First-principles data

Calculations on a Zn atom (bonded to 4 O; 3.18 Å from the defect) at interstitial H (charge -1; as a hydroxyl; nearest metals Ga at 2.5 Å, Zn at 2.5 Å, Ga at 2.9 Å, Zn at 2.9 Å and Zn at 3.2 Å) in amorphous InGaZnO4 of low density (4.75 g/cm³) with DFT-r2SCAN (remark: such values missed their lab check; a learned potential made the glass; metals trap two of the electrons, and in HSE06 such forms are almost never as stable as charge +1; includes a lasting rearrangement of the glass) yield a ⁶⁷Zn NQCC (C_Q) of 36.3 MHz and a quadrupolar asymmetry of 0.84.
With DFT-r2SCAN, we obtain for a Zn atom (bonded to 5 O at 1.96 to 2.24 Å) in amorphous oxide with a metal composition of In:Ga:Zn = 1:3:2 (defect-free, melt-quenched sample 1) (remark: such values missed their lab check; a learned potential made the glass) a ⁶⁷Zn NQCC (C_Q) of -20.1 MHz and a quadrupolar asymmetry of 0.35.